Formula	System	Method	Remark	Result
C_i at the Σ17 (1 -5 5)/(-7 -1 1) asymmetric GB of bcc Mo, 61.9° misorientation	site ranked 2 of 64 from the most stable by a learned potential, 0.71 solute atoms per nm²	LAK + Landauer transport	the same calculation in r2SCAN missed its lab check on pure metals' clean boundaries	ΔγGB (specific resistance change from the clean GB) -0.008 fΩ m²; specific resistance 1.02 fΩ m²; 1 − T̄ for electrons incident from the (1 -5 5) grain (T̄ = mean transmission probability) 52.8 %; 1 − T̄ for electrons incident from the (-7 -1 1) grain (T̄ = mean transmission probability) 55.6 %; area-normalized Landauer conductance 0.5332 ×10¹⁵ S/m²
H at the symmetric tilt GB in hcp Ru with boundary plane (10-13) and tilt axis [1-210]	interstitial, 1.5 solute atoms per nm²	PBEsol + Landauer transport	the same calculation in r2SCAN missed its lab check on pure metals' clean boundaries; may not be converged	ΔγGB (specific resistance change from the clean GB) 0.004 fΩ m²; specific resistance 0.325 fΩ m²; mean reflection coefficient for electrons 36.3 %; area-normalized Landauer conductance 1.116 ×10¹⁵ S/m²